We ran PBE+D3(BJ) on Se (P3121) (-2% uniaxial strain along [11-20]) and found that its effective mass of electrons is 0.09 m_e.

When ZrPtGe (F-43m) is calculated with DFT (PBE), the effective mass of electrons is 1.13 m_e.

When TaNbO5 (Pmm2) (-3% uniaxial strain along [001]) is calculated with DFT (PBE), the effective mass of electrons is 0.53 m_e.

We ran r²SCAN+D3(BJ) on LaCuOSe (lanthanum copper oxyselenide) (P4/nmm) (-0.5% biaxial strain in the (110) plane) and found that its effective mass of electrons is 0.55 m_e.